First-principles data

Within r2SCAN meta-GGA, SrAu4In5 (space group #12) is found to have a 450 nm reflectance of 64 %, a 550 nm reflectance of 69 %, a 633 nm reflectance of 67 % and a 650 nm reflectance of 67 %.